{"compound": "NiAl (nickel monoaluminide)", "space_group": "No. 221", "system": "(110)[001] shear superimposed on a constant hydrostatic tensile stress of 2 GPa, other stress components relaxed, stress and strain relative to the hydrostatic state", "method": "r2SCAN", "remark": "past the first instability in r2SCAN", "length of the most stretched Ni–Al bond at 21% shear strain [Å]": 2.818, "length of the most stretched Ni–Al bond at 24.5% shear strain [Å]": 2.882, "length of the most stretched Ni–Al bond at 28% shear strain [Å]": 2.948, "length of the most stretched Ni–Al bond at 31.5% shear strain [Å]": 3.013}